DFT results

crystal, symmetry, case, theory, result, expt.
PbCrF₆, No. 148, -, r2SCAN, theoretical band gap E_g 0.5 eV, -
B₆P, No. 166, -, LDA+SOC, theoretical band gap E_g 2.4 eV, "band gap 3.3 eV (boron carbide type, 300 K, indirect, E perpendicular to c, optical absorption)"
ordered Cd₀.₇₅Zn₀.₂₅S, No. 215, at 6 GPa, SG4, atomic volume 22 A^3/atom, -
KCN, Pmmn, +2.25% shear strain between [001] and [100], r2SCAN, mean distance to the closest neighbouring atom 1.730 angstrom; shortest C–neighbor distance in the first coordination shell 1.169 angstrom; longest C bond length in the first coordination shell 1.169 angstrom, -